a-In–Ga–Zn–O with cation ratio In:Ga:Zn = 4:2:3, O atom (bonded to 1 In and 2 Zn; 3.66 Å from the defect) at an O vacancy (charge +2; the missing O was bonded to 3 In; nearest metals In at 2.3 Å, In at 2.4 Å, In at 2.7 Å, Ga at 3.0 Å and Zn at 3.1 Å) by HSE06 on r²SCAN geometries (remark: such values missed their lab check; a learned potential made the glass; includes a lasting rearrangement of the glass) => ¹⁷O NMR quadrupolar coupling parameter C_Q 3.79 MHz
bond-cleaving attack of water, assisted by ethylenediamine (en), on the Si–N bond of the Si3N4 cluster model Si(NH2)3-NH2 in the aqueous phase, associative pathway, 3 additional explicit waters, etchant concentration 1 mol/L by ωB97M-V/SMD//B3LYP-D4 (remark: this method missed its lab check; ωB97M-V's Si-N barriers are far below those from measured etch rates) => ΔG‡(25 °C, largest rise from reactants or any earlier minimum) 60.8 kJ mol⁻¹, log10(k_Eyring/s⁻¹) per bond at 25 °C with 1 mol/L etchant 2.1, dilute-limit log k at 25 °C (k = second-order Eyring rate constant per bond in M⁻¹ s⁻¹) 2.1
bulk InP (F-43m) in which Te substitutes for 6.25% of the P (N_Te = 1.2×10²¹ cm⁻³), periodically arranged neutral impurities, cell dimensions from r2SCAN+rVV10 for the undoped crystal, no spin-orbit interaction by DFT-r2SCAN (remark: not checked against measurements) => carrier group velocity at the Fermi surface divided by that of the pristine host band, corrected for the array's zone folding 1.01, band-unfolding weight on the Fermi surface 88 %, site-projected band weight on Te (Fermi surface) 1.6 %, site-projected band weight at the Fermi surface (replaced atom, before doping) 2.6 %
peroxide defect formed by hole self-trapping (charge state +2) in a-In2O3, residing within a few Å of an O atom with states at the top of the valence band, original first shell: In at 2.06, 2.10 and 2.12 Å by DFT-HSE06 (remark: a learned potential made the glass; not checked against measurements, and a related check on crystals missed; a single hole may be bound too weakly; one site in one model; includes a lasting rearrangement of the glass) => effective U of the defect -0.01 eV
Pca2_1 Hf0.5Zr0.5O2 (100) slab in vacuum (6 cation layers), polar along c, Hf and Zr ordered in alternate layers, after adsorption of 1 HCl on each face of the 26 Å² cell by one-shot HSE06 on r²SCAN+rVV10 orbitals and geometries (remark: not checked against measurements; sensitive to the arrangement of H; the k-mesh can miss a band edge) => ionisation energy of the positively polarised face 8.23 eV, ionization potential of the negatively polarized surface 8.45 eV, χ (P⁺ surface) 3.31 eV, electron affinity (EA) on the face with negative polarisation charge 3.53 eV, computed energy gap (counting any surface states) 4.92 eV
fluorinated α-Al2O3(1-102), with 8.2 terminal F and 8.2 bridging F per nm², recoil ejection of AlF from the surface, kick along the outward normal to the group AlF as a whole with ligands that it shared with its neighbours, which has 5 Al-O and 2 F-Al bonds to the surface and whose Al lies 3.19 Å below the highest atom, 1.22 nm² cell at 0 K, one trajectory after a recoil of 21.16 eV by r²SCAN molecular dynamics => AlF restoring force (t = 5.82 fs) 9.25 eV/Å, AlF restoring force (t = 12.35 fs) 9.88 eV/Å, AlF restoring force (t = 20 fs) 5.90 eV/Å, AlF restoring force (t = 28.07 fs) 2.31 eV/Å, AlF restoring force (t = 37.5 fs) 1.79 eV/Å, AlF restoring force (t = 47.71 fs) 1.32 eV/Å
BH2⁺ + PH3 dissociation channel of isolated BH2(PH3)⁺ by ωB97M-V//ωB97X-D3(BJ) (remark: not checked against measurements) => ΔE_diss(0 K) 3.01 eV
Ru (P63/mmc), V(Ru) by RPBE (remark: the same calculation in r2SCAN missed its lab check on diffusion in compounds, but not in pure metals) => migration barrier in the basal plane 2.21 eV, in-plane (basal) activation enthalpy of diffusion, ΔH_f + ΔH_m 4.91 eV, migration energy along the c axis 2.21 eV, Q_c (formation plus migration) 4.91 eV
acid dissociation [PtCl(OH)3(H2O)2] ⇌ [PtCl(OH)4(H2O)]⁻ + H⁺ in water by PBE0-D3(BJ)/SMD//B3LYP-D4 with no outer waters and a literature proton hydration energy (remark: the same calculation in ωB97M-V/SMD missed its lab check; the method's mean absolute error on like measurements is 4.1 log units) => pKa value at 25 °C 5.4
anatase TiO2 supercell of 16 formula units with 1 Ti replaced by Sc and 1 H added interstitially, unstressed, most stable arrangement identified, Pm space group by HSE06 on r²SCAN+rVV10 geometries (remark: not checked against measurements) => computed energy gap 3.74 eV
the gas-phase protolysis RhF6 + N2H4 → Rh(NH2NH)F5 + HF by ωB97X-D3(BJ) => activation entropy at 298 K and 1 bar (from separated reactants, quartet path) -121.4 J/(mol K), zero-point contribution to the activation enthalpy (from separated reactants, quartet path) -4.4 kJ/mol
the gas-phase reaction GeH3Br → GeH2Br + H by PBE0-D3(BJ) => initial-state Ge-H bond length for the ligand that is lost 1.523 angstrom, sum of Wiberg-Mayer bond orders to the leaving ligand 0.95, relaxed bond force constant k_relaxed for the bond that dissociates 275 N/m, q_Bader(LG), reactant (LG = leaving group) -0.32 e, vertical bond dissociation energy, electronic energy only 349 kJ mol⁻¹
gaseous BCl(AsH3), name: (arsine)chloroboron by CCSD(T)//ωB97X-D3(BJ) (remark: not checked against measurements; the neutral has a lower form) => vertical ionization potential 9.35 eV, adiabatic ionization energy 7.41 eV, adiabatic EA with rearrangement of the anion 3.02 eV
α-cristobalite SiO2(101) with 4.9 single silanols per nm², N atom (in C8H19MoN2; bonded to C and Mo; accepting an H bond from O; one of 2 alike) of the adsorbed product of the step O-Mo(NtBu)2(NMe2)* → O-MoH(NtBu)2* + MeN=CH2 (earlier: Mo(NtBu)2(NMe2)2 binds at O-H and loses NMe2 as HNMe2), coverage 0.61 per nm² by PBEsol ΔSCF on r²SCAN+rVV10 geometries (remark: not checked against measurements; the product may have lower forms) => core-level N 1s binding-energy shift (relative to N bonded to C and Mo in gaseous Mo(NtBu)2(NMe2)2) 0.83 eV
Al_Hf + V_O complex at the (110)-plane 180° domain wall in Pca2₁ orthorhombic Hf0.5Zr0.5O2, with the tetragonal pattern reversed and the polar layers in register, cations ordered in planes that alternate along c, charge +1, defect at (0, 0, 0) and (0.25, -0.25, -0.25) of the non-polar parent's cell, 3-fold O site, one defect per 74 Å² of wall, wall moving with oxygen crossing the cation plane by LDA on r²SCAN+rVV10 geometries (remark: not checked against measurements; depends on the cell's width) => domain-wall motion barrier without the defect, for the same wall area 0.257 eV
a-In-Zn-O (cation ratio In:Zn = 1:3), random O atom, in the absence of defects by r²SCAN with a full core hole (remark: such values missed their lab check; a learned potential made the glass) => ⟨E_onset⟩ of O K-edge XAS over the 11 sites bound to 1 In and 3 Zn (σ = 0.25 Mb, 1 eV smearing, energy scale set by the measured ZnO peak) 531.87 eV, site-averaged O K-edge XANES onset energy (6 sites with 4 Zn nearest neighbors, 0.25 Mb cross-section criterion, 1 eV broadening, energy scale aligned with the measured ZnO peak) 532.20 eV, O K-edge XAS centroid (528–548 eV, 1 eV broadening, calibrated to the measured ZnO peak, averaged over 32 sites) 538.49 eV, centroid energy E_c of the O K-edge X-ray absorption spectrum (integration window 528–548 eV, 1 eV broadening, measured ZnO peak as energy calibrant, smallest value for 32 sites) 538.06 eV, highest O K-edge XAS centroid among 32 sites (528–548 eV window, 1 eV broadening, aligned to the experimental peak of ZnO) 539.09 eV, O K-edge NEXAFS centroid variability between sites (1 SD, n = 32) 0.21 eV
Pd3In (Pm-3m) by DFT-PBEsol => a-axis length 3.9699 angstrom
layered hexagonal (held flat) ZnO with Mg on 50% of the cation sites, with the dopants filling adjacent basal planes in turn, stress-free, Zn24Mg24O48 cell by HSE06 on r²SCAN+rVV10 geometries (remark: not checked against measurements) => valence band top measured from that of the wurtzite phase, using anion alignment -0.10 eV, LUMO level relative to the wurtzite phase's LUMO, aligned at the anions 0.20 eV
Li2PdSb (F-43m), r2SCAN structure by r²SCAN with spin–orbit coupling => ⟨v_F⟩ 8.47 ×10⁵ m/s
zinc-blende InP, V(In)-O(P), charge -2, atom: O with 3 In at 2.17 Å, part of the defect by PBEsol ΔSCF on r²SCAN geometries (remark: such values missed their lab check; one k-point can split like atoms by about 0.3 eV) => ΔE_B(O 1s) relative to O_P (q = +1) -1.15 eV
a-In–Ga–Zn–O with cation ratio In:Ga:Zn = 3:1:1, O atom (bonded to 4 In; 2.79 Å from the defect) at an O vacancy (charge 0; the missing O was bonded to 3 In and 1 Ga; nearest metals In at 2.1 Å, In at 2.1 Å, Ga at 2.2 Å, In at 2.4 Å and In at 2.6 Å) by DFT-r2SCAN (remark: such values missed their lab check; a learned potential made the glass; it may ionize in a larger cell) => ¹⁷O NMR quadrupolar coupling parameter C_Q 2.46 MHz, EFG asymmetry parameter η 0.52
gaseous Mn(CO)3, name: tricarbonylmanganese by B2GP-PLYP-D3(BJ)//ωB97X-D3(BJ) (remark: not checked against measurements; the double hybrid and the other functionals disagree; a ground state's spin is unsure; spin-contaminated) => negative-ion vertical detachment energy 0.81 eV
P42/nmc-phase HfO2 whose cation sites are 3.12% Ba and whose O sites are 1.56% vacant, the vacancies compensating the dopant, on a (111) polar-phase template at 0% epitaxial strain, in its own energetically favored orientation, one Hf31BaO63 quasirandom configuration by r²SCAN+rVV10 (remark: this method missed its lab check; the tetragonal cell is distorted, and is tetragonal only on average) => average clamped static dielectric constant 29.0, out-of-plane static permittivity at fixed strain, fourfold axis about 55° from the film normal 28.4, lowest eigenvalue of the clamped static dielectric tensor 25.1, intermediate principal low-frequency dielectric constant at constant strain, ionic plus electronic 27.7, largest eigenvalue of the static dielectric tensor at fixed strain 34.1
SiCl4 on clean CoSi2(111) with a Si-Co-Si trilayer termination, coverage 0.91 × 10¹⁴ cm⁻², molecular state by vdW-DF2 (remark: not checked against measurements; at best metastable, as a reacted form is lower in r2SCAN+rVV10) => adsorption energy E_ads (negative = exothermic) -0.38 eV
elementary step Si2Cl6* + * → SiCl2SiCl3* + Cl* on tetragonal MoSi2(112) with Si termination by RPBE//rev-vdW-DF2 (remark: not checked against measurements) => energy change of the surface reaction, each species adsorbed on its own -1.38 eV
aqueous oxidation of the Si-Si bond of SiF-Si across the dimer of a nine-atom cage cut from Si(100) and capped with H (a cluster model of silicon) by H2O2, with 3 extra water molecules treated explicitly, 1 mol L⁻¹ etchant, oxidation via a multistep mechanism by LC-ωPBE-D3(BJ)/SMD//B3LYP-D4 (remark: this method missed its lab check; the change with temperature is unreliable) => log10(k_Eyring/s⁻¹) per bond at 80 °C with 1 mol/L etchant -4.4
8-cation-layer α-Al2O3(01-12) slab (corundum, R-3c) in vacuum, indexed on a 4.8 × 4.8 × 13.0 Å cell, 2×2 cell, bare, doped with 1 Y for Al per 97 Å² cell, dopants in the outermost cation layer by LDA on r²SCAN+rVV10 geometries (remark: not checked against measurements) => solution energy (taking up bixbyite Y2O3 and giving off corundum) -0.044 eV per Y, vacuum-level offset of the doped film minus that of the undoped film (dopant-side face relative to the opposite face) -0.91 eV
the gas-phase dissociative ionization e⁻ + Si(iPr)F3 → Si(iPr)F2 + F⁺ + 2 e⁻ by B2GP-PLYP-D3(BJ)//ωB97X-D3(BJ) (remark: not checked against measurements) => thermodynamic threshold (T = 0 K) 24.32 eV
adsorbate-free Co (0001) facet, surface Co atom (bonded to 9 Co, and to C of the adsorbate; level with the adsorbate-free surface's top heavy atom; one of 6 alike) beside reacted Mo(CO)6 (split into C5MoO5 (on Co) and CO (on Co)), θ = 1.19 nm⁻² by r²SCAN on r²SCAN+rVV10 geometries (remark: other products may be lower) => ground-state QTAIM charge of Co 0.10 e, Bader charge of Co with the core hole (hole charge included) -0.02 e, Co local magnetic moment (spin part, ground state) 1.72 Bohr magnetons, local spin moment m_s(Co) with the core hole present 0.39 Bohr magnetons, initial-state Co 2p3/2 CLS range over like atoms (max − min) 0.12 eV
polar o-HfO2 co-doped on the cation sublattice with Y (12.5%) and Nb (12.5%), σ = 0, one Hf24Y4Nb4O64 SQS supercell, coherent polarization reversal with polar/spacer layer exchange by DFT-r2SCAN (remark: not checked against measurements; another path to the same state is lower) => polarization switching barrier 43.5 meV per formula unit
gas-phase dissociation SeHPh → SePh + H by r²SCAN-D4//ωB97X-D3(BJ) (remark: not checked against measurements) => bond dissociation energy at 0 K 2.99 eV
Si-terminated Mo3Si(110) with one Mo atom 2.4 Å below the surface replaced by As by rev-vdW-DF2 (remark: this method missed its lab check on pure metals) => formation energy of substitutional As at the Mo site relative to AsH3(g) − 3/2 H2(g) and Mo(s) 1.03 eV, energy of segregation from the corresponding site 4.1 Å deep to this site (negative if favorable) 0.09 eV